DFT results

[r²SCAN] NaLi4Cu3F12 (Im-3): optical dielectric constant (real part, 633 nm) = 3.2, imaginary part of the dielectric constant at a wavelength of 633 nm = 0.04
[r²SCAN] BeCN2 (I-4m2, #119): bulk modulus B = 126 GPa
[r²SCAN] NP3S3Y8 (R-3m, #166): Y 4d contribution to N(EF) in states per eV per Y atom = 0.78, P 3p contribution to N(EF) in states per eV per P atom = 0.096, N 2p contribution to N(EF) in states per eV per N atom = 0.040, S 3p contribution to N(EF) in states per eV per S atom = 0.079
[r²SCAN] CeNa3S6Sb2 (C2/m, #12): Ce atomic magnetic moment μ(Ce) = 1.00 Bohr magnetons